Nb14VMo (#123)
functional: r2SCAN
elastic stiffness constant C11: 262 GPa
elastic stiffness constant C12: 132 GPa
elastic stiffness constant C13: 131 GPa
elastic stiffness constant C33: 258 GPa
elastic stiffness constant C44: 20.7 GPa
elastic stiffness constant C66: 13.0 GPa

YRuAl (#62)
functional: r2SCAN
elastic stiffness constant C44: 52.4 GPa
elastic stiffness constant C55: 39.8 GPa
elastic stiffness constant C66: 32.5 GPa

TaCuZnGa (Pmmm)
functional: r2SCAN
elastic stiffness constant C44: 90.5 GPa
elastic stiffness constant C55: 101 GPa
elastic stiffness constant C66: 117 GPa

ordered Sr2.5Ca0.5Mg2 (#123)
functional: r2SCAN
elastic stiffness constant C11: 28.2 GPa
elastic stiffness constant C12: 13.7 GPa
elastic stiffness constant C13: 15.0 GPa
elastic stiffness constant C33: 25.5 GPa
elastic stiffness constant C44: 18.5 GPa
elastic stiffness constant C66: 17.5 GPa

NbSbO4 (#2)
functional: r2SCAN
elastic stiffness constant C11: 158 GPa
elastic stiffness constant C12: 25.4 GPa
elastic stiffness constant C13: 53.9 GPa
elastic stiffness constant C22: 147 GPa
elastic stiffness constant C23: 32.5 GPa
elastic stiffness constant C33: 77.8 GPa

Ca5MgSe6 (#12)
functional: r²SCAN+rVV10
elastic stiffness constant C46: 8.0 GPa

Sr6In5Al (#65)
functional: r2SCAN
elastic stiffness constant C44: 32.7 GPa
elastic stiffness constant C55: 32.6 GPa
elastic stiffness constant C66: 9.0 GPa

Y2NiAg3 (#25)
functional: r2SCAN
remark: elastically unstable
elastic stiffness constant C44: -12.0 GPa
elastic stiffness constant C55: 15.2 GPa
elastic stiffness constant C66: 22.9 GPa

YbPdH3 (Pm-3m)
functional: r2SCAN
elastic stiffness constant C11: 173 GPa
elastic stiffness constant C12: 74.3 GPa
elastic stiffness constant C44: 39.6 GPa

ZnV2O6 (Pbcn)
functional: r2SCAN
elastic stiffness constant C11: 267 GPa
elastic stiffness constant C12: 104 GPa
elastic stiffness constant C13: 127 GPa
elastic stiffness constant C22: 210 GPa
elastic stiffness constant C23: 123 GPa
elastic stiffness constant C33: 283 GPa

BaPr2NiO5 (#71)
functional: r²SCAN+U
elastic stiffness constant C11: 249 GPa
elastic stiffness constant C12: 59.0 GPa
elastic stiffness constant C13: 96.7 GPa
elastic stiffness constant C22: 230 GPa
elastic stiffness constant C23: 67.1 GPa
elastic stiffness constant C33: 229 GPa

C14H16N8O4Pt (P-1)
functional: r²SCAN+rVV10
elastic stiffness constant C45: 0.4 GPa
elastic stiffness constant C46: 0.5 GPa
elastic stiffness constant C56: 0.0 GPa

TaRhGa2 (P4/mmm)
functional: r2SCAN
elastic stiffness constant C11: 316 GPa
elastic stiffness constant C12: 111 GPa
elastic stiffness constant C13: 157 GPa
elastic stiffness constant C33: 238 GPa
elastic stiffness constant C44: 107 GPa
elastic stiffness constant C66: 47.4 GPa

LaTiTaIr2 (#119)
functional: r2SCAN
elastic stiffness constant C11: 245 GPa
elastic stiffness constant C12: 117 GPa
elastic stiffness constant C13: 118 GPa
elastic stiffness constant C33: 206 GPa
elastic stiffness constant C44: 35.1 GPa
elastic stiffness constant C66: 65.6 GPa

C2H2N6 (P21/c)
functional: r²SCAN+rVV10
elastic stiffness constant C46: -22.3 GPa

SrAuAl (#198)
functional: r2SCAN
elastic stiffness constant C11: 70.4 GPa
elastic stiffness constant C12: 47.5 GPa
elastic stiffness constant C44: 22.9 GPa

ScIr3B2 (#191)
functional: r2SCAN
elastic stiffness constant C11: 457 GPa
elastic stiffness constant C12: 169 GPa
elastic stiffness constant C13: 174 GPa
elastic stiffness constant C33: 512 GPa
elastic stiffness constant C44: 151 GPa

Y2Au6Al (P-3m1)
functional: r2SCAN
elastic stiffness constant C11: 137 GPa
elastic stiffness constant C12: 87.2 GPa
elastic stiffness constant C13: 114 GPa
elastic stiffness constant C33: 133 GPa
elastic stiffness constant C44: 27.6 GPa
elastic stiffness constant C14: 10.7 GPa

BaSrMnSe3 (#63)
functional: r²SCAN+rVV10
remark: elastically unstable
elastic stiffness constant C11: 79.8 GPa
elastic stiffness constant C12: 29.4 GPa
elastic stiffness constant C13: 14.8 GPa
elastic stiffness constant C22: 53.3 GPa
elastic stiffness constant C23: 16.1 GPa
elastic stiffness constant C33: 51.8 GPa

Zr2Ga2Al (#12)
functional: r2SCAN
elastic stiffness constant C44: 109 GPa
elastic stiffness constant C55: 69.2 GPa
elastic stiffness constant C66: 88.0 GPa
elastic stiffness constant C15: -0.5 GPa
elastic stiffness constant C25: -3.6 GPa
elastic stiffness constant C35: 0.7 GPa

NaW6CCl18 (#1)
functional: r²SCAN+U+rVV10
elastic stiffness constant C45: 0.0 GPa
elastic stiffness constant C46: 0.2 GPa
elastic stiffness constant C56: 0.1 GPa

Mg14NiCrO16 (#47)
functional: r²SCAN+U
elastic stiffness constant C44: 140 GPa
elastic stiffness constant C55: 140 GPa
elastic stiffness constant C66: 150 GPa

SrTaF7 (P21/m)
functional: r2SCAN
elastic stiffness constant C44: 32.8 GPa
elastic stiffness constant C55: 39.1 GPa
elastic stiffness constant C66: 28.4 GPa
elastic stiffness constant C15: -5.4 GPa
elastic stiffness constant C25: -0.8 GPa
elastic stiffness constant C35: 12.9 GPa

Ca3Ir2Ge4 (#12)
functional: r2SCAN
elastic stiffness constant C46: -1.1 GPa